Simulation summary

Compound & Symmetry & Case & Functional & Magnetic moment [μ_B/atom] \\
\hline
Sr$_2$Cr$_2$O$_5$ & Pmmm, orthorhombic & - & DFT-r2SCAN & 0.67 \\
MnB$_4$ & Immm, orthorhombic & (100) biaxial strain, ε = -2.4% & DFT-PBEsol & 0.11 \\
MnPtCu$_2$ & P4/mmm, tetragonal & - & DFT-r2SCAN & 1.17 \\
Cs$_2$NaCrF$_6$ & Fm$\bar{3}$m, cubic & - & r2SCAN+SOC & 0.30 \\